* Ag₆AsCl₁₂ (space group R3̄, rhombohedral): r²SCAN+rVV10 field gradient Vzz (Ag) -3.70 ×10²¹ V/m², field gradient's asymmetry (Ag) 0.76, field gradient Vzz (As) 0.99 ×10²¹ V/m², field gradient's asymmetry (As) 0.00, quadrupole coupling size (As) 7.42 MHz, highest NQR line (As) 3.71 MHz
* intermetallic LaNiCuAl (space group R3m, rhombohedral): r²SCAN field gradient Vzz (La) -8.68 ×10²¹ V/m², field gradient's asymmetry (La) 0.00, quadrupole coupling size (La) 43.2 MHz, highest NQR line (La) 9.26 MHz, field gradient Vzz (Ni) 7.35 ×10²¹ V/m², field gradient's asymmetry (Ni) 0.00
* NaNb₃Cl₈ (sodium niobium chloride) (space group R3̄m, rhombohedral): r²SCAN field gradient Vzz (Nb) 2.93 ×10²¹ V/m², field gradient's asymmetry (Nb) 0.34, quadrupole coupling size (Nb) 22.7 MHz, highest NQR line (Nb) 3.74 MHz
* NaSeO2Br (space group P21/m): r²SCAN field gradient Vzz (Na) -0.34 ×10²¹ V/m², field gradient's asymmetry (Na) 0.73, quadrupole coupling size (Na) 0.861 MHz, highest NQR line (Na) 0.467 MHz, field gradient Vzz (Se) -39.5 ×10²¹ V/m², field gradient's asymmetry (Se) 0.53
* CsF₃OV (space group Pbam, orthorhombic): r²SCAN+U field gradient Vzz (Cs) 1.66 ×10²¹ V/m², field gradient's asymmetry (Cs) 0.64, quadrupole coupling size (Cs) 0.138 MHz, highest NQR line (Cs) 0.028 MHz, field gradient Vzz (V) -4.64 ×10²¹ V/m², field gradient's asymmetry (V) 0.21
* Ba3Pb2ThO9 (space group P-3m1): r²SCAN field gradient Vzz (Pb) 3.69 ×10²¹ V/m², field gradient's asymmetry (Pb) 0.00, field gradient Vzz (Th) -16.4 ×10²¹ V/m², field gradient's asymmetry (Th) 0.00, quadrupole coupling size (Th) 1234 MHz, highest NQR line (Th) 370 MHz
* NbO₇Si₂Sr (space group C2, monoclinic): r²SCAN field gradient Vzz (Sr) 10.3 ×10²¹ V/m², field gradient's asymmetry (Sr) 0.84, quadrupole coupling size (Sr) 76.0 MHz, highest NQR line (Sr) 11.9 MHz, field gradient Vzz (Nb) 4.93 ×10²¹ V/m², field gradient's asymmetry (Nb) 0.07
* CsPbTaO₄ (cesium lead tantalum oxide) (space group P2₁/m, monoclinic): r²SCAN+rVV10 field gradient Vzz (Ta) 10.8 ×10²¹ V/m², field gradient's asymmetry (Ta) 0.42, quadrupole coupling size (Ta) 825 MHz, highest NQR line (Ta) 173 MHz
* RbMgSnTe₃ (rubidium magnesium tin telluride) (space group P2₁/m, monoclinic): r²SCAN+rVV10 field gradient Vzz (Rb) -2.17 ×10²¹ V/m², field gradient's asymmetry (Rb) 0.73, quadrupole coupling size (Rb) 7.00 MHz, highest NQR line (Rb) 3.80 MHz, field gradient Vzz (Mg) -0.35 ×10²¹ V/m², field gradient's asymmetry (Mg) 0.94
* intermetallic Sc₄CuAgGa₂ (space group R3̄m, rhombohedral): r²SCAN field gradient Vzz (Cu) 0.35 ×10²¹ V/m², field gradient's asymmetry (Cu) 0.00, quadrupole coupling size (Cu) 1.86 MHz, highest NQR line (Cu) 0.932 MHz, field gradient Vzz (Ag) -0.59 ×10²¹ V/m², field gradient's asymmetry (Ag) 0.00
* Ca2Ir3PtSn4 (space group P-4m2): r²SCAN field gradient Vzz (Ca) 1.43 ×10²¹ V/m², field gradient's asymmetry (Ca) 0.15, quadrupole coupling size (Ca) 1.41 MHz, highest NQR line (Ca) 0.302 MHz
* BaSn₂O₃ (barium tin oxide) (space group C2/c, monoclinic): r²SCAN field gradient Vzz (Ba) -14.7 ×10²¹ V/m², field gradient's asymmetry (Ba) 0.72, quadrupole coupling size (Ba) 84.1 MHz, highest NQR line (Ba) 45.5 MHz, field gradient Vzz (Sn) -25.5 ×10²¹ V/m², field gradient's asymmetry (Sn) 0.43
* intermetallic RhPtAg (space group P4/nmm, tetragonal): r²SCAN field gradient Vzz (Rh) -1.92 ×10²¹ V/m², field gradient's asymmetry (Rh) 0.00, field gradient Vzz (Ag) -0.62 ×10²¹ V/m², field gradient's asymmetry (Ag) 0.00
* Mg3CoPd2Sn3 (space group P-62m): r²SCAN field gradient Vzz (Mg) -0.62 ×10²¹ V/m², field gradient's asymmetry (Mg) 0.44, quadrupole coupling size (Mg) 3.00 MHz, highest NQR line (Mg) 0.868 MHz, field gradient Vzz (Co) 9.70 ×10²¹ V/m², field gradient's asymmetry (Co) 0.01
* intermetallic Y₂Ir₂Ga (space group C2/c, monoclinic): r²SCAN field gradient Vzz (Y) 8.26 ×10²¹ V/m², field gradient's asymmetry (Y) 0.80, field gradient Vzz (Ga) -8.41 ×10²¹ V/m², field gradient's asymmetry (Ga) 0.22, quadrupole coupling size (Ga) 34.8 MHz, highest NQR line (Ga) 17.5 MHz
* Ba₂BiS₅Sb (space group Cmc2₁, orthorhombic): r²SCAN+rVV10 field gradient Vzz (Bi) -21.5 ×10²¹ V/m², field gradient's asymmetry (Bi) 0.10, quadrupole coupling size (Bi) 219 MHz, highest NQR line (Bi) 36.5 MHz, field gradient Vzz (Sb) -7.08 ×10²¹ V/m², field gradient's asymmetry (Sb) 0.96